Computed values

Task: estimate the rev-vdW-DF2 result for H on tetragonal WSi2(112), Si-terminated and precovered with 6.4 CH fragments/nm² (slab cell with a surface area of 1.24 nm²) (remark: the surface itself rearranges).
Answer: shortest bond from adsorbate H to surface Si 1.52 Å

Q: What does rev-vdW-DF2 give for adsorbed atomic H on Si-terminated NbSi2(10-12) precovered with 13.7 × 10¹⁴ O atoms/cm² (slab cell with a surface area of 1.53 nm²) (remark: the surface itself rearranges; the layer rearranges into a lower form than its reference; may include a further rebuilding of the surface)?
A: The shortest bond from adsorbate H to surface Si is 1.61 Å and the shortest bond from adsorbate H to surface Nb is 1.95 Å.